Simulation summary

GFN1-xTB (tight binding) predicts that InGa4As5 [R3m] (remark: without LO-TO splitting) has a maximum zone-center phonon frequency (no LO-TO splitting) of 256 cm-1.